| formula | case | functional | remark | island binding energy per atom with respect to well-separated adatoms (> 0 if bound) [eV] | energy per atom relative to the bulk metal [eV] | average binding energy per atom of the supported cluster, free-atom reference (positive = bound) [eV] |
|---|---|---|---|---|---|---|
| Ti 2-atom cluster supported on TiN(111) with a complete F layer occupying the next layer of N sites | minimum-energy geometry found, adsorbate–surface reaction allowed | RPBE | the same calculation in r2SCAN+rVV10 missed its lab check; it reacts with the surface, and a lower structure may well be missing; an idealized termination | 0.41 | 1.33 | 3.49 |